[r2SCAN meta-GGA] HfCo2Al5 (I4/mmm), Mn substituting for Co, 1 in 8: a = 3.962 Å, lattice constant c = 14.58 Å, average bond length at the dopant site (12 nearest neighbors) = 2.623 Å, relative change in volume per atom = 1.348 %